Formula, Symmetry, Theory, Result, observed
C14H14O5, P-1, r2SCAN+rVV10, atomic volume 8.6 Å3/atom, -
icosahedral boron arsenide (B₆As), -, r2SCAN shifted to the HSE06 gap, ordinary-ray index of refraction at a wavelength of 589 nm 2.75; nc(589 nm) 2.85, -
FeCoB₂, "Pmc2₁, orthorhombic", r2SCAN, Fermi-level DOS projected onto Fe 3d orbitals (per eV per Fe atom) 0.61; Fermi-level DOS projected onto Co 3d orbitals (per eV per Co atom) 0.51; Fermi-level DOS projected onto B 2p orbitals (per eV per B atom) 0.063, -
Fe5Co6Al, Immm, r2SCAN, E_form -0.28 eV atom⁻¹, -
K₅AlGe₈, "R3̄m, rhombohedral", r2SCAN shifted to the HSE06 gap, ordinary-ray index of refraction at a wavelength of 589 nm 3.79; nc(589 nm) 4.84, -
TiVCr, Amm2, r2SCAN, largest spin magnetic moment in an atom-centered sphere 0.99 Bohr magnetons, -
Sc₂WMoC₃, "Cm, monoclinic", r2SCAN, main component Vzz of the EFG tensor at W -42.3 ×10²¹ V/m²; asymmetry parameter η of the W EFG tensor 0.44; main component Vzz of the EFG tensor at Mo -16.3 ×10²¹ V/m²; asymmetry parameter η of the Mo EFG tensor 0.53; Mo quadrupolar coupling constant CQ (absolute value) 8.67 MHz; highest-frequency Mo NQR line 2.48 MHz, -
Sc3Zr, P-6m2, r2SCAN, maximum ρλ over the transport axes 25.3 ×10⁻¹⁶ Ω m²; transport spin polarization 8 %, -
Ba₁₂Ir₂Au₅, "C2/m, monoclinic", r2SCAN, average Bader charge of Ba 1.02 e; average Bader charge of Ir -1.90 e; average Bader charge of Au -1.68 e, -
NbTe₂, "R3̄m, rhombohedral", HSE06, calculated energy band gap 0.00 eV, "NbTe2 (C2/m): band gap = 0 eV (a metal, no gap)"
In₂SnBi₃, "P2₁/m, monoclinic", r2SCAN+rVV10, optical reflectivity R at 450 nm 84 %; optical reflectivity R at 550 nm 83 %; optical reflectivity R at 633 nm 84 %; optical reflectivity R at 650 nm 84 %, -
KCoCrSe₃, "P2₁/m, monoclinic", r2SCAN, calculated energy band gap 0.54 eV, -
KLiZn2Cl6, C2/c, r2SCAN+rVV10, "hole effective mass at 18 degrees from the crystallographic a direction 4.7 m0; hole effective mass at 18° from the normal to the ab plane 8.2 m0; m*h,b 16 m0", -
V₅WCr₄, "P4/mmm, tetragonal", r2SCAN, ħω_p 5.15 eV; root-mean-square Fermi velocity 3.91 ×10⁵ m/s; bulk resistivity × electron mean free path 7.81 ×10⁻¹⁶ Ω m²; plasma frequency along the direction where it is lowest 3.04 eV; plasma frequency along the direction where it is highest 5.92 eV; ρ0λ along the best axis 5.84 ×10⁻¹⁶ Ω m², -
TaPtSe₅, "Cmcm, orthorhombic", r2SCAN+rVV10, calculated band gap with SOC 0.00 eV, -
CaAuSb, "P6₃/mmc, hexagonal", r2SCAN, Sb quadrupolar coupling constant CQ (absolute value) 286 MHz; highest-frequency Sb NQR line 85.9 MHz, -
MgCu₃Zn₉, "C2/m, monoclinic", r2SCAN, main component Vzz of the EFG tensor at Mg 0.21 ×10²¹ V/m²; asymmetry parameter η of the Mg EFG tensor 0.31; Mg quadrupolar coupling constant CQ (absolute value) 1.02 MHz; highest-frequency Mg NQR line 0.300 MHz, -
Y8GaGe3Se4, R-3m, r2SCAN+rVV10, Y–Ge nearest-neighbor distance 2.85 Å; Y–Ga nearest-neighbor distance 2.89 Å; Y–Se nearest-neighbor distance 2.94 Å, -
U2SiO8·2H2O, Fddd, r2SCAN, H–O nearest-neighbor distance 0.97 Å; Si–O nearest-neighbor distance 1.63 Å; U–O nearest-neighbor distance 1.79 Å, -
(AsCl₄)(AsF₆), "P4/n, tetragonal", r2SCAN+rVV10, C11 31.3 GPa; C12 5.0 GPa; C13 11.6 GPa; C33 28.2 GPa; C44 8.5 GPa; C66 4.6 GPa, -
CaMgSnCl₆, "P3̄1c, trigonal", r2SCAN+rVV10, valence-band separation Ev1 − Ev2 0.61 eV, -
FrCaBiCl6, P312, HSE06, calculated energy band gap 5.10 eV, -
ScMo, "Imma, orthorhombic", r2SCAN, maximum ρλ over the transport axes 24.6 ×10⁻¹⁶ Ω m², -
Ba₂Sr₃In₄, "P3̄m1, trigonal", r2SCAN, "bandwidth of hyperbolic dispersion 0.00 eV; mean ε2 over 800–2500 nm (interband only, no Drude term) 34", -